According to HSE06 on r²SCAN+rVV10 geometries, a free-standing rhombohedral (R3) HfO2(111) slab with 2 cation layers (Miller indices based on a 5.1 × 5.1 × 5.1 Å unit cell, unpassivated, surfaces named according to the polarization before relaxation) (remark: not checked against measurements) has an energy of the parent bulk crystal relative to the bulk monoclinic (P21/c) phase of 210.9 meV per cation. According to PBEsol on r²SCAN+rVV10 geometries, a free-standing (112) film of 4 cation layers cut from tetragonal (P42/nmc) Hf0.5Zr0.5O2 (indexed on a 3.6 × 3.6 × 5.2 Å cell, Hf and Zr in alternate planes, bare) (remark: not checked against measurements) has an energy of the parent bulk crystal relative to the bulk monoclinic (P21/c) phase of 106.6 meV per cation. According to r²SCAN on r²SCAN+rVV10 geometries, a free-standing (011) film of 7 cation layers cut from polar orthorhombic (Pca21) ZrO2 (polar axis c, bare) (remark: not checked against measurements) has an energy of the parent bulk crystal relative to the bulk monoclinic (P21/c) phase of 50.0 meV per cation.